When Ca7Sn2GeN2 (Cmmm) is calculated with r2SCAN meta-GGA, the field gradient Vzz (Sn) is -26.7 ×10²¹ V/m², the field gradient's asymmetry (Sn) is 0.37, the field gradient Vzz (Ge) is -1.52 ×10²¹ V/m², the field gradient's asymmetry (Ge) is 0.80, the quadrupole coupling size (Ge) is 7.18 MHz and the highest NQR line (Ge) is 1.13 MHz.
When VSnSb (Fddd) is calculated with r2SCAN meta-GGA, the field gradient Vzz (V) is -2.85 ×10²¹ V/m², the field gradient's asymmetry (V) is 0.79, the quadrupole coupling size (V) is 3.58 MHz, the highest NQR line (V) is 0.715 MHz, the field gradient Vzz (Sn) is -21.2 ×10²¹ V/m² and the field gradient's asymmetry (Sn) is 0.23.
When TlIn2VCl6 (P21/c) is calculated with r2SCAN+U+rVV10, the field gradient Vzz (V) is 6.44 ×10²¹ V/m², the field gradient's asymmetry (V) is 0.83, the quadrupole coupling size (V) is 8.10 MHz and the highest NQR line (V) is 1.61 MHz.
We ran r2SCAN meta-GGA on Ti2RhAl3 (P63/mmc) and found that its field gradient Vzz (Al) is -1.36 ×10²¹ V/m², its field gradient's asymmetry (Al) is 0.50, its quadrupole coupling size (Al) is 4.80 MHz and its highest NQR line (Al) is 1.38 MHz.
We ran r2SCAN meta-GGA on Sc2Hf2Sn2C (I4/mmm) and found that its field gradient Vzz (Sc) is -4.96 ×10²¹ V/m², its field gradient's asymmetry (Sc) is 0.00, its quadrupole coupling size (Sc) is 26.4 MHz, its highest NQR line (Sc) is 5.65 MHz, its field gradient Vzz (Hf) is -60.2 ×10²¹ V/m² and its field gradient's asymmetry (Hf) is 0.04.
When Mn4Co8GeSi3 (R-3m) is calculated with r2SCAN meta-GGA, the field gradient Vzz (Ge) is 0.98 ×10²¹ V/m², the field gradient's asymmetry (Ge) is 0.00, the quadrupole coupling size (Ge) is 4.67 MHz and the highest NQR line (Ge) is 0.778 MHz.
We ran r2SCAN meta-GGA on In2Mo15Se19 (R-3c) and found that its field gradient Vzz (In) is 2.07 ×10²¹ V/m², its field gradient's asymmetry (In) is 0.00, its quadrupole coupling size (In) is 38.7 MHz and its highest NQR line (In) is 6.45 MHz.
When Ti6MoPd (I4/mmm) is calculated with r2SCAN meta-GGA, the field gradient Vzz (Mo) is -7.85 ×10²¹ V/m², the field gradient's asymmetry (Mo) is 0.00, the quadrupole coupling size (Mo) is 4.18 MHz, the highest NQR line (Mo) is 1.25 MHz, the field gradient Vzz (Pd) is 2.42 ×10²¹ V/m² and the field gradient's asymmetry (Pd) is 0.00.
We ran r2SCAN meta-GGA on La4AgAu3 (Pm) and found that its field gradient Vzz (Ag) is -7.34 ×10²¹ V/m² and its field gradient's asymmetry (Ag) is 0.93.
When C14H17IO3 (P-1) is calculated with r2SCAN+rVV10, the field gradient Vzz (I) is 108 ×10²¹ V/m², the field gradient's asymmetry (I) is 0.13, the quadrupole coupling size (I) is 1800 MHz and the highest NQR line (I) is 538 MHz.
When PdPtZn6 (Fmmm) is calculated with r2SCAN meta-GGA, the field gradient Vzz (Pd) is -5.56 ×10²¹ V/m², the field gradient's asymmetry (Pd) is 0.24, the quadrupole coupling size (Pd) is 88.7 MHz and the highest NQR line (Pd) is 26.3 MHz.
We ran r2SCAN meta-GGA on Pb2TiO(AsO4)2 (P21/c) and found that its field gradient Vzz (Ti) is -7.34 ×10²¹ V/m², its field gradient's asymmetry (Ti) is 0.08, its quadrupole coupling size (Ti) is 43.8 MHz and its highest NQR line (Ti) is 9.38 MHz.
We ran r2SCAN+rVV10 on Sr2Pd2Bi3 (Cmcm) and found that its field gradient Vzz (Pd) is -1.72 ×10²¹ V/m², its field gradient's asymmetry (Pd) is 0.40, its quadrupole coupling size (Pd) is 27.5 MHz and its highest NQR line (Pd) is 8.00 MHz.
When Zr2CrZn (P4/mmm) is calculated with r2SCAN meta-GGA, the field gradient Vzz (Zr) is -1.01 ×10²¹ V/m², the field gradient's asymmetry (Zr) is 0.00, the quadrupole coupling size (Zr) is 4.31 MHz, the highest NQR line (Zr) is 1.29 MHz, the field gradient Vzz (Cr) is 0.76 ×10²¹ V/m² and the field gradient's asymmetry (Cr) is 0.00.
When Ca3Au3In (Pnma) is calculated with r2SCAN meta-GGA, the field gradient Vzz (In) is -4.21 ×10²¹ V/m², the field gradient's asymmetry (In) is 0.74, the quadrupole coupling size (In) is 78.5 MHz and the highest NQR line (In) is 12.5 MHz.
We ran r2SCAN meta-GGA on CrNi3P4 (Pm) and found that its field gradient Vzz (Cr) is 2.50 ×10²¹ V/m², its field gradient's asymmetry (Cr) is 0.98, its quadrupole coupling size (Cr) is 9.08 MHz and its highest NQR line (Cr) is 5.22 MHz.
When post-perovskite sodium nickel fluoride is calculated with r2SCAN+U, the field gradient Vzz (Na) is 0.33 ×10²¹ V/m², the field gradient's asymmetry (Na) is 0.91, the quadrupole coupling size (Na) is 0.831 MHz, the highest NQR line (Na) is 0.469 MHz, the field gradient Vzz (Ni) is -1.65 ×10²¹ V/m² and the field gradient's asymmetry (Ni) is 0.33.
When Cs2BaNb2O7 (C2/m) is calculated with r2SCAN meta-GGA, the field gradient Vzz (Cs) is 6.59 ×10²¹ V/m², the field gradient's asymmetry (Cs) is 0.02, the quadrupole coupling size (Cs) is 0.547 MHz, the highest NQR line (Cs) is 0.117 MHz, the field gradient Vzz (Ba) is 1.77 ×10²¹ V/m² and the field gradient's asymmetry (Ba) is 0.12.
When Mg2ZnAl2 (P4/mbm) is calculated with r2SCAN meta-GGA, the field gradient Vzz (Mg) is 0.90 ×10²¹ V/m², the field gradient's asymmetry (Mg) is 0.03, the quadrupole coupling size (Mg) is 4.35 MHz, the highest NQR line (Mg) is 1.31 MHz, the field gradient Vzz (Zn) is 6.42 ×10²¹ V/m² and the field gradient's asymmetry (Zn) is 0.00.
When C16H16N4O6S2 (P-1) is calculated with r2SCAN+rVV10, the field gradient Vzz (S) is 1.02 ×10²¹ V/m², the field gradient's asymmetry (S) is 0.82, the quadrupole coupling size (S) is 1.71 MHz and the highest NQR line (S) is 0.944 MHz.
We ran r2SCAN meta-GGA on Hf9In2Ga (P4/mmm) and found that its field gradient Vzz (In) is 0.49 ×10²¹ V/m², its field gradient's asymmetry (In) is 0.00, its quadrupole coupling size (In) is 9.17 MHz, its highest NQR line (In) is 1.53 MHz, its field gradient Vzz (Ga) is -0.71 ×10²¹ V/m² and its field gradient's asymmetry (Ga) is 0.00.
When Pt2AgIn4 (R-3m) is calculated with r2SCAN meta-GGA, the field gradient Vzz (Ag) is -15.4 ×10²¹ V/m² and the field gradient's asymmetry (Ag) is 0.00.
We ran r2SCAN meta-GGA on BaZnSbF7 (P21/c) and found that its field gradient Vzz (Ba) is -12.2 ×10²¹ V/m², its field gradient's asymmetry (Ba) is 0.32, its quadrupole coupling size (Ba) is 69.5 MHz, its highest NQR line (Ba) is 35.4 MHz, its field gradient Vzz (Zn) is -6.60 ×10²¹ V/m² and its field gradient's asymmetry (Zn) is 0.27.
We ran r2SCAN meta-GGA on NpAl3 (Pm-3m) and found that its field gradient Vzz (Al) is 2.56 ×10²¹ V/m², its field gradient's asymmetry (Al) is 0.00, its quadrupole coupling size (Al) is 9.07 MHz and its highest NQR line (Al) is 2.72 MHz.